First-principles data

| Formula | Case | Functional | Remark | O 1s BE shift (initial state only) vs. mean O BE of the defect-free film [eV] | Initial-state O 1s core-level binding energy shift relative to the same atom in the defect-free structure [eV] |
|---|---|---|---|---|---|
| melt-quenched amorphous InGaZnO₄ (quench rate 270 K/ps) | O atom (neighbours Ga at 1.77 Å (which has 4 O), Ga at 1.86 Å (4 O), In at 2.10 Å (5 O); 3.3 Å from the defect) at an O vacancy (charge +2; the missing O was bonded to 1 In and 2 Ga; nearest metals Ga at 2.1 Å, In at 2.2 Å, Ga at 2.4 Å, Zn at 3.0 Å and Ga at 3.0 Å) | DFT (r2SCAN) | not checked against measurements; a learned potential made the glass; includes a lasting rearrangement of the glass; without the cell's charged background, about 0.2 eV higher per unit of positive charge; with the core hole its sign may differ | 0.73 | 0.69 |
| amorphous Ga₂O₃ | O atom (bonded to 3 Ga; 2.23 Å from the defect) at an O vacancy (charge +2; the missing O was bonded to 3 Ga; nearest metals Ga at 2.2 Å, Ga at 2.3 Å, Ga at 2.7 Å, Ga at 3.3 Å and Ga at 3.8 Å) | DFT (r2SCAN) | not checked against measurements; a learned potential made the glass; without the cell's charged background, about 0.2 eV higher per unit of positive charge; with the core hole its sign may differ | 0.79 | 0.94 |
| amorphous mixed oxide of indium, gallium and zinc in the atomic proportions 1:3:6 | O atom (bonded to 1 In and 3 Zn; 3.13 Å from the defect) at an O vacancy holding one H (charge -1; as H on metal; the missing O was bonded to 1 Ga and 3 Zn; nearest metals Ga at 1.8 Å, Zn at 1.9 Å, Zn at 2.2 Å, Zn at 2.6 Å and Zn at 3.3 Å) | DFT (r2SCAN) | not checked against measurements; a learned potential made the glass; metals trap two of the electrons, and in HSE06 such forms are almost never as stable as charge +1; without the cell's charged background, about 0.2 eV higher per unit of positive charge; with the core hole its sign may differ | -0.11 | 0.20 |
| amorphous In-Zn oxide (In:Zn = 1:1) | O atom (bonded to 1 In and 3 Zn; 2.42 Å from the defect) at interstitial H (charge +1; as a hydroxyl; nearest metals Zn at 2.3 Å, Zn at 2.5 Å, In at 2.6 Å, Zn at 2.9 Å and In at 2.9 Å) | DFT (r2SCAN) | not checked against measurements; a learned potential made the glass; without the cell's charged background, about 0.2 eV higher per unit of positive charge; with the core hole its sign may differ | 0.35 | 0.12 |